Computed values

amorphous InGaZnO_x (In/Ga/Zn molar ratio 2/1/3), H atom (neighbours Ga at 1.55 Å (which has 3 O), Zn at 1.98 Å (4 O); nearest O at 2.41 and 2.62 Å) at an O vacancy holding one H (charge 0; as H on metal; the missing O was bonded to 2 In, 1 Ga and 1 Zn; nearest metals In at 1.7 Å, In at 1.8 Å, Ga at 2.5 Å, Zn at 2.6 Å and Zn at 3.2 Å) / LAK on r2SCAN geometries (remark: a learned potential made the glass; this form is never the stable one in HSE06) / s-projected atomic spin population (PAW sphere): 0.009 electrons
amorphous InGaZnO_x (In/Ga/Zn molar ratio 1/3/2), Ga atom (neighbours O at 1.79, 1.80 and 1.89 Å; nearest metal Ga at 2.91 Å; 1.62 Å from the defect) at an O vacancy (charge +1; the missing O was bonded to 2 Ga and 1 Zn; nearest metals Ga at 1.6 Å, Ga at 1.9 Å, Zn at 2.1 Å, Zn at 3.8 Å and Ga at 3.8 Å) / LAK on r2SCAN geometries (remark: a learned potential made the glass; this form is never the stable one in HSE06) / s-projected atomic spin population (PAW sphere): 0.031 electrons / n_p↑ − n_p↓ within the atomic PAW sphere: 0.056 electrons / on-site d spin population (PAW sphere): 0.016 electrons
amorphous InGaZnO_x (In/Ga/Zn molar ratio 1/4/1), In atom (neighbours O at 2.06, 2.14, 2.24, 2.24 and 2.63 Å; nearest metal Ga at 3.01 Å; 1.98 Å from the defect) with the most spin in its sphere at an O vacancy (charge +1; the missing O was bonded to 1 In, 1 Ga and 1 Zn; nearest metals Ga at 1.7 Å, In at 2.0 Å, Zn at 2.5 Å, Ga at 3.2 Å and Ga at 3.5 Å) / HSE06 on r2SCAN geometries (remark: a learned potential made the glass; this form is never the stable one in HSE06) / s-projected atomic spin population (PAW sphere): 0.074 electrons / n_p↑ − n_p↓ within the atomic PAW sphere: 0.065 electrons / on-site d spin population (PAW sphere): 0.013 electrons
amorphous GaZnO_x (Ga/Zn = 1/5), H atom (neighbours Zn at 1.77 Å (which has 4 O), Zn at 1.83 Å (3 O); nearest O at 2.49 and 2.50 Å) with the most spin in its sphere at interstitial H (charge 0; as H on metal; nearest metals Zn at 1.8 Å, Zn at 1.8 Å, Zn at 2.6 Å, Zn at 2.7 Å and Zn at 3.1 Å) / LAK on r2SCAN geometries (remark: a learned potential made the glass; the structure isn't a minimum in HSE06; this form is never the stable one in HSE06) / s-projected atomic spin population (PAW sphere): 0.158 electrons
amorphous InGaZnO4 (cooled at 270 K/ps), In atom (neighbours O at 2.02, 2.11, 2.16, 2.20 and 2.26 Å; nearest metal Zn at 3.03 Å; 5.02 Å from the defect) at an O vacancy (charge +1; the missing O was bonded to 2 In and 2 Zn; nearest metals Zn at 1.9 Å, In at 2.2 Å, In at 2.3 Å, Zn at 2.5 Å and Zn at 3.2 Å) / HSE06 on r2SCAN geometries (remark: a learned potential made the glass; this form is never the stable one in HSE06) / s-projected atomic spin population (PAW sphere): 0.004 electrons / n_p↑ − n_p↓ within the atomic PAW sphere: 0.002 electrons / on-site d spin population (PAW sphere): 0.000 electrons
amorphous In-Ga oxide (In:Ga = 1:2), O atom (neighbours Ga at 2.03 Å (which has 5 O), Ga at 2.07 Å (4 O), In at 2.13 Å (5 O), In at 2.24 Å (4 O); 2.48 Å from the defect) at an O vacancy holding one H (charge 0; as H on metal; the missing O was bonded to 3 In and 1 Ga; nearest metals Ga at 1.8 Å, In at 2.2 Å, In at 2.4 Å, In at 2.8 Å and Ga at 3.0 Å) / HSE06 on r2SCAN geometries (remark: a learned potential made the glass; this form is never the stable one in HSE06) / s-projected atomic spin population (PAW sphere): 0.006 electrons / n_p↑ − n_p↓ within the atomic PAW sphere: 0.047 electrons
amorphous InGaZnO_x (In/Ga/Zn molar ratio 5/1/3), In atom (neighbours O at 2.14, 2.14, 2.15 and 2.16 Å; nearest metal In at 3.15 Å; 1.99 Å from the defect) with the most spin in its sphere at an O vacancy (charge +1; the missing O was bonded to 4 In; nearest metals In at 2.0 Å, In at 2.3 Å, In at 2.4 Å, In at 2.6 Å and In at 3.7 Å) / DFT-r2SCAN (remark: a learned potential made the glass; it may ionize in a larger cell; this form is never the stable one in HSE06) / s-projected atomic spin population (PAW sphere): 0.110 electrons / n_p↑ − n_p↓ within the atomic PAW sphere: 0.090 electrons / on-site d spin population (PAW sphere): 0.003 electrons
amorphous InGaZnO_x (In/Ga/Zn molar ratio 10/1/1), In atom (neighbours O at 2.11, 2.11, 2.11, 2.23, 2.26 and 2.30 Å; nearest metal Ga at 3.02 Å; 5.13 Å from the defect) at an O vacancy (charge +1; the missing O was bonded to 2 In and 1 Ga; nearest metals Ga at 2.0 Å, In at 2.3 Å, In at 2.7 Å, Zn at 3.6 Å and Ga at 3.8 Å) / HSE06 on r2SCAN geometries (remark: a learned potential made the glass; this form is never the stable one in HSE06) / s-projected atomic spin population (PAW sphere): 0.002 electrons / n_p↑ − n_p↓ within the atomic PAW sphere: 0.002 electrons / on-site d spin population (PAW sphere): 0.001 electrons
amorphous Ga-Zn oxide (Ga:Zn = 1:2), Ga atom (neighbours O at 1.88, 1.89, 1.94 and 2.30 Å; H at 1.66 Å; nearest metal Zn at 2.96 Å; 1.66 Å from the defect) at an O vacancy holding one H (charge 0; as H on metal; the missing O was bonded to 2 Ga and 1 Zn; nearest metals Zn at 1.9 Å, Ga at 2.0 Å, Ga at 2.0 Å, Zn at 2.5 Å and Ga at 3.3 Å) / DFT-r2SCAN (remark: a learned potential made the glass; it may ionize in a larger cell; this form is never the stable one in HSE06) / s-projected atomic spin population (PAW sphere): 0.021 electrons / n_p↑ − n_p↓ within the atomic PAW sphere: 0.019 electrons / on-site d spin population (PAW sphere): 0.002 electrons
amorphous InGaZnO_x (In/Ga/Zn molar ratio 1/2/1), In atom (neighbours O at 2.10, 2.11, 2.19, 2.19 and 2.21 Å; nearest metal Ga at 2.88 Å; 2.4 Å from the defect) at an O vacancy holding one H (charge 0; as H on metal; the missing O was bonded to 3 In and 1 Ga; nearest metals Ga at 2.2 Å, In at 2.4 Å, In at 2.5 Å, In at 2.6 Å and Zn at 3.1 Å) / DFT-r2SCAN (remark: a learned potential made the glass; it may ionize in a larger cell; this form is never the stable one in HSE06) / s-projected atomic spin population (PAW sphere): 0.008 electrons / n_p↑ − n_p↓ within the atomic PAW sphere: 0.001 electrons / on-site d spin population (PAW sphere): 0.000 electrons
amorphous GaZnO_x (Ga/Zn = 1/1), Zn atom (neighbours O at 1.90, 1.93 and 1.94 Å; nearest metal Ga at 2.82 Å; 2.62 Å from the defect) at an O vacancy (charge +1; the missing O was bonded to 2 Ga and 1 Zn; nearest metals Ga at 1.8 Å, Ga at 1.9 Å, Zn at 2.6 Å, Ga at 3.5 Å and Ga at 3.8 Å) / LAK on r2SCAN geometries (remark: a learned potential made the glass; this form is never the stable one in HSE06) / s-projected atomic spin population (PAW sphere): -0.001 electrons / n_p↑ − n_p↓ within the atomic PAW sphere: 0.000 electrons / on-site d spin population (PAW sphere): 0.003 electrons
amorphous Ga-Zn oxide (Ga:Zn = 2:1), Zn atom (neighbours O at 1.92, 1.95 and 2.03 Å; nearest metal Zn at 2.98 Å; 1.91 Å from the defect) at an O vacancy (charge +1; the missing O was bonded to 2 Ga and 1 Zn; nearest metals Zn at 1.9 Å, Ga at 1.9 Å, Ga at 2.5 Å, Ga at 3.1 Å and Ga at 3.2 Å) / LAK on r2SCAN geometries (remark: a learned potential made the glass; this form is never the stable one in HSE06) / s-projected atomic spin population (PAW sphere): 0.027 electrons / n_p↑ − n_p↓ within the atomic PAW sphere: 0.030 electrons / on-site d spin population (PAW sphere): 0.010 electrons